Simulation summary

crystal & symmetry & case & functional & remark & result \\
\hline
Ga4AlN2As3 & Imm2 & - & HSE06 & - & calculated E$_{g}$^dir 1.058 eV \\
C$_{10}$H$_{10}$Br$_{2}$N$_{2}$Pd & C2/m, No. 12 & -3% biaxial strain in (100), no Poisson relaxation & r2SCAN+rVV10 & - & mean NN distance 1.251 angstrom; shortest H–neighbor distance in the first coordination shell 1.081 angstrom; maximum distance from H to its first-shell neighbors 1.085 angstrom \\
CsKTeF$_{6}$ & P312, No. 149 & under +2.4% shear between [0001] and [11-20] & PBEsol+D3 & - & strain energy per atom 0.366 meV/atom; shear stress component 0.213 GPa \\
Co$_{6}$CdHg$_{2}$Si$_{3}$ & Cmmm, No. 65 & - & HISS & - & calculated bandgap 0.0 eV \\
HfGeO4 & Cm & - & r2SCAN & doubtful & hole effective mass (harmonic mean over directions) 7.703 mₑ \\
BaFe$_{2}$SnO$_{6}$ & P4/mmm, No. 123 & - & MS-PBEl & - & calculated bandgap 0.0 eV \\
Ta6PdSn & P3 & - & HSE06 & - & calculated bandgap 0.0 eV \\
NbAg$_{3}$ & P4/nmm, No. 129 & -0.5% [001] uniaxial strain & PBEsol & - & atomic volume 17 Å^3/atom \\
ScSnO & P4/nmm, No. 129 & - & MACE-MPA-0 (machine-learned potential) & - & elastic stiffness c44 12.43 GPa; Poisson's ratio ν$_{H}$ in the Hill approximation 0.290; speed of sound (longitudinal, polycrystalline) 4.251 km s⁻¹; transverse sound velocity v$_{t}$ of the polycrystalline aggregate 2.313 km s⁻¹; θ$_{D}$ from the mean sound velocity 291.5 K \\
SnSb$_{2}$O$_{6}$ & C2/c, No. 15 & (001) biaxial strain, ε = -2.4% & r2SCAN & - & perpendicular strain ε$_{⊥}$ along the (001) normal 1.788 % \\
HfSiO4 & I41/amd & +1% uniaxial strain along [001], other dimensions held & AM05 & - & calculated E$_{g}$^dir 5.724 eV \\
LiFeHfZrO6 & R3 & - & PET-OMat-S (machine-learned potential) & without LO-TO splitting & maximum zone-center phonon frequency (no LO-TO splitting) 677 cm-1 \\
Mo2WN & P63/mmc & - & WC & - & density of states within about 0.2 eV of the Fermi energy 0.719 states/eV per atom \\
YbZnSbF & P4/nmm, No. 129 & - & HSE06 & 4f levels left out & calculated E$_{g}$^dir 1.054 eV \\
TiTaWCo & F-43m, No. 216 & - & PBEsol & - & density of states within about 0.2 eV of the Fermi energy 0.477 states/eV per atom; average Fermi velocity 2.992 10⁵ m/s; G$_{H}$ 98.23 GPa; Hill-averaged Young's modulus 257.1 GPa; elastic stiffness c11 378.1 GPa; elastic stiffness c12 147.1 GPa \\
TiHf$_{2}$S$_{3}$Se$_{3}$ & R3, No. 146 & - & rev-vdW-DF2 & doubtful: the gap is so narrow that the bands may be crossed or inverted & calculated E$_{g}$^dir 0.661 eV \\
Se3S2 & Cc & - & r2SCAN+D3(BJ) & - & electron effective mass 0.76 mₑ \\
C$_{7}$H$_{9}$N & C2/c, No. 15 & under 1.5 GPa pressure & rVV10 & - & lowest q = 0 optical phonon frequency ν$_{opt}$ (minus sign if imaginary) 55.72 cm-1 \\
Ta$_{4}$RhSi & I422, No. 97 & - & HSE06 & - & incompressibility 237 GPa \\
Rb$_{2}$SeBr$_{6}$ & Fm-3m, No. 225 & in the Rb$_{2}$SeCl$_{6}$ lattice & PET-MAD-S 1.6 (machine-learned potential) & - & speed of sound (longitudinal, polycrystalline) 3.450 km s⁻¹; transverse sound velocity v$_{t}$ of the polycrystalline aggregate 1.788 km s⁻¹; θ$_{D}$ from the mean sound velocity 195.2 K \\
Au$_{6}$In$_{5}$Bi & R32, No. 155 & under uniaxial strain of +4.5% in the [1-100] direction, other dimensions fixed & LDA & - & density of states within about 0.4 eV of the Fermi energy 0.394 states/eV per atom \\
Cd$_{2}$FeHgTe$_{4}$ & Pmm2, No. 25 & under uniaxial strain of +2.25% in the [010] direction, other dimensions fixed & HSE06 & - & magnetic moment per atom 0.0 Bohr magnetons per atom \\
Sc5RhAu4 & P4/mmm & - & r2SCAN & - & density ρ 9.819 g cm⁻³; mean NN distance 2.890 angstrom; a-axis lattice constant 3.331 angstrom; c-axis length 17.00 angstrom; ⟨d⟩ from the Rh site to its 8 NNs 2.820 angstrom \\
Hf$_{3}$ZrO$_{2}$Te$_{2}$ & P3m1, No. 156 & - & r2SCAN & - & density ρ 10.74 g cm⁻³; mean NN distance 2.477 angstrom; a-axis lattice constant 3.553 angstrom; c-axis length 12.92 angstrom; ⟨d⟩ from the O site to its 6 NNs 2.325 angstrom \\